First-principles data

DFT-PBEsol gives the (11-20) HfBe2 surface (space group P6/mmm) (film 15.1 angstroms in thickness) a density of states N(E) averaged over approximately E_F ± 0.2 eV of 0.817 states/eV per atom.
DFT-r2SCAN gives TiAl3Co2Cu4 (space group Amm2) a crystallographic density D_x of 6.797 g/cm³, an average nearest-neighbor distance ⟨d_NN⟩ of 2.493 angstrom, a unit cell dimension a of 4.181 angstrom, a b-axis length of 4.185 angstrom, a c-axis length of 13.98 angstrom and a mean Ti–neighbor distance (14 nearest neighbors) of 2.692 angstrom.
DFT-PBEsol gives the Ta_Zr defect in Zr2N2Te (space group P-3m1) (1 out of 12) a substitutional energy of 1.7 eV.
WC gives the (10-10) InMg5 surface (space group R32) (film 7.9 angstroms in thickness) (remark: doubtful: it includes the strain energy of another functional's geometry) a surface energy of 0.8 J/m2.
DFT-r2SCAN gives the Zr_Sn⁰ defect (site 1 of 2) in Sn4ZrHf2Au4 (space group I-42m) (supercell size: 33 atoms, reference: pure elements) a formation energy E_f of 2.0 eV.
DFT-PBEsol predicts that a (110) film of NiFe (about 9 Å thick ({100} on the underlying cubic axes)) has a unit cell dimension a of 3.501 angstrom, a b-axis length of 3.542 angstrom, an average nearest-neighbor distance ⟨d_NN⟩ of 2.438 angstrom and a distance between the outermost atomic planes of 6.925 angstrom.
r2SCAN+D3(BJ) predicts that the Ti_Bi defect (next to 3 S and 3 Te) in Bi2S2Te (space group R3m) (1 out of 14) has a unit cell dimension a of 4.139 angstrom, a c-axis length of 28.83 angstrom, a mean dopant–neighbour distance over the 6 closest atoms of 2.679 angstrom and a relative variation of the volume per atom of -0.896 %.
DFT-r2SCAN gives the (0001) Al2Zn2Pd3 surface (space group R-3m) (film 13.6 angstroms in thickness) a vacuum work function of 4.3 eV.
PET-OMat-S (machine-learned potential) gives W2NiCoP4 (space group P-3m1) an elastic tensor component C44 of 142.0 GPa, a Poisson's ratio (Voigt–Reuss–Hill average) of 0.265, a v_L (polycrystal) of 5.928 km s⁻¹, a polycrystalline transverse sound velocity of 3.352 km s⁻¹ and a Debye temperature from elastic wave velocities of 467.0 K.
r2SCAN+rVV10 predicts that the (010) surface of Mg2GeSiO6 (space group P21/c) (7.6 Å film) has an electron affinity χ of 3.5 eV.
HISS gives Ge substituting for Pb (site 4 of 4) in Pb4Sn2S3Se3 (space group P1) (1 in 8) a calculated max. energy gap near E_F of 1.454 eV and a calculated occupied-unoccupied gap of 1.454 eV.
TM predicts that Zr3Ti5Si4 (space group Pm) has a density of states N(E) averaged over approximately E_F ± 0.4 eV of 0.647 states/eV per atom.
DFT-HSE06 gives the Ba_Sr defect in SrSiO3 (space group Pm-3m) (1 out of 8) a calculated max. energy gap near E_F of 4.648 eV and a calculated occupied-unoccupied gap of 4.648 eV.
DFT-r2SCAN gives Sn2CdMgK4 (space group P-6m2) an atomic volume of 36 Å^3/atom.
DFT-HSE06 gives Ge substituting for As in In4NPAs2 (space group P-42m) (1 in 8) a substitutional energy of 1.6 eV.
HISS gives the (100) RhIrLaAs2 surface (space group P4/nmm) (film 8.6 angstroms in thickness) a calculated band gap of 0.0 eV.